DFT results

4H-SiC (space group P63mc), Sc on Si's site next to interstitial O, 4H polytype, charge +1, spin 1, on the quasi-cubic site of Si, about C1 symmetry by HSE (remark: such values missed their lab check; the ground state is unsure; not corrected for spin contamination; D's sign means little) => ZFS parameter D (spin-spin only) 1449 MHz, magnitude of the zero-field splitting parameter E (spin-spin contribution only) 442 MHz